DFT results

LaCu2Zn2B in P4/mmm / DFT-HSE06 / calculated energy band gap: 0.00 eV
orthorhombic SnTi$_{2}$Hf in Pmmm / DFT-PBEsol / calculated energy band gap: 0.00 eV
trigonal Pb$_{2}$HfO$_{6}$ in P$\bar{3}$1m / DFT-HSE06 / calculated energy band gap: 2.59 eV
tetragonal ordered Sn$_{0.5}$Si$_{0.5}$S$_{2}$ in I$\bar{4}$ / WC / calculated energy band gap: 2.21 eV
tetragonal Al$_{2}$B$_{3}$N$_{5}$ in I$\bar{4}$m2, at 2.5 gigapascals / DFT-HSE06 / calculated energy band gap: 3.76 eV
rhombohedral ordered Sn$_{0.5}$Ge$_{0.25}$Si$_{0.25}$ in R3m, (0001)-plane biaxial strain: +1.5% / DFT-PBEsol / calculated energy band gap: 0.00 eV
trigonal Ti$_{5}$WC$_{4}$Si$_{2}$ in P3m1 / DFT-PBEsol / calculated energy band gap: 0.00 eV
monoclinic Ca$_{2}$SiO$_{4}$ in C2/c / B1WC / calculated energy band gap: 6.13 eV